Simulation summary

tetragonal As2 La1 Ni1 Rh1 in #129 / r2SCAN / occupied Rh 4d band centre relative to E_F -2.92 eV / As 4s orbital occupancy per atom 1.5 / occupied As 4s band centre relative to E_F -11.85 eV / As 4p orbital occupancy per atom 3.5 / occupied As 4p band centre relative to E_F -4.28 eV
AmAgZnP2 in P3m1 / r2SCAN / occupied Zn 3d band centre relative to E_F -7.46 eV / P 3p orbital occupancy per atom 4.0 / occupied P 3p band centre relative to E_F -2.93 eV
tetragonal Ag2 Am1 K1 Te4 in #107 / r2SCAN+rVV10 / occupied Am 5f band centre relative to E_F -0.42 eV / Te 5s orbital occupancy per atom 1.8 / occupied Te 5s band centre relative to E_F -11.40 eV / Te 5p orbital occupancy per atom 4.5 / occupied Te 5p band centre relative to E_F -2.94 eV
monoclinic Ag1 I6 Np1 in #12 / r2SCAN+rVV10 / occupied I 5p band centre relative to E_F -1.79 eV
orthorhombic C2 Te1 Y4 in #63 / r2SCAN / occupied Te 5p band centre relative to E_F -4.43 eV
tetragonal Ag2 Ge1 Te4 in #121 / r2SCAN+rVV10 / occupied Te 5s band centre relative to E_F -11.18 eV / Te 5p orbital occupancy per atom 4.3 / occupied Te 5p band centre relative to E_F -2.61 eV
Th3P4-type U₃As₄ / r2SCAN / occupied As 4p band centre relative to E_F -2.54 eV
Y4SbTe3 in Pm-3m / r2SCAN+rVV10 / occupied Te 5s band centre relative to E_F -12.99 eV / Te 5p orbital occupancy per atom 4.5 / occupied Te 5p band centre relative to E_F -4.69 eV